Calculated properties

| Crystal | System | Functional | Remark | ¹¹⁵In C_Q [MHz] |
|---|---|---|---|---|
| amorphous InGaZnO4 | In atom (bonded to 5 O; 2.30 Å from the defect) at an O vacancy holding two H (charge +2; as one H on metal and a hydroxyl; the missing O was bonded to 3 In; nearest metals In at 2.0 Å, In at 2.1 Å, In at 2.3 Å, Zn at 3.1 Å and In at 3.2 Å) | LAK on r²SCAN geometries | such values missed their lab check, which had only other elements; a learned potential made the glass | 334 |